Compound & Symmetry & Method & Lowest q = 0 optical phonon frequency ν$_{opt}$ (minus sign if imaginary) [1/cm] \\
\hline
K$_4$SbTaO$_6$ & P3, no. 143 & SevenNet-l3i5+D3(BJ) (machine-learned potential) & 67.60 \\